First-principles data

## MnAc2GeO6 (space group Fm-3m)
r²SCAN+U results
net magnetization: 0.0 μB/atom

## Sr₂Mn₂O₅ (space group Pbam)
r²SCAN results
net magnetization: 0.0 μB/atom

## ErOs₂Si₂ (space group I4/mmm)
r²SCAN results
remark: 4f moments left out
net magnetization: 0.0 μB/atom

## LiTi₂Cl₆ (space group R3)
r²SCAN+U+rVV10 results
remark: the magnetic order is undecided
net magnetization: 0.0 μB/atom

## Sc₂HfCuP₃ (space group P6̄m2)
GGA-PBE results
net magnetization: 0.0 μB/atom

## Ba4CaCdBi4 (space group I222)
GGA-PBEsol results
net magnetization: 0.0 μB/atom

## TaI₃Br (space group C2)
r²SCAN+rVV10 results
net magnetization: 0.0 μB/atom

## Co₉O₁₀ (space group P2)
r²SCAN+U results
net magnetization: 0.0 μB/atom

## CsNa₂Cu₃P₂ (space group R3̄m)
HSEsol results
net magnetization: 0.0 μB/atom

## Y₇Pt₃ (space group P6₃mc)
r²SCAN results
net magnetization: 0.3 μB/atom

## V2Cl5F (space group Fdd2)
r²SCAN results
net magnetization: 0.0 μB/atom

## Co₉Ni₇H₄ (space group R3m)
r²SCAN results
net magnetization: 1.0 μB/atom

## LuZrNi₄ (space group F4̄3m)
r²SCAN results
net magnetization: 0.0 μB/atom

## KAg₄Br₅ (space group C222₁)
r²SCAN+rVV10 results
net magnetization: 0.0 μB/atom

## KCoN (space group P63/mmc)
r²SCAN results
net magnetization: 0.0 μB/atom

## Li₂CuAs (space group P6₃/mmc)
GGA-PBE results
net magnetization: 0.0 μB/atom